DFT results

formula; space group; functional; d_NN(Eu–O) [Å]; d_NN(Sr–O) [Å]; d_NN(Sr–P) [Å]
Sr2Eu2P2O; I4/mmm; r²SCAN+rVV10; 2.36; 2.75; 3.06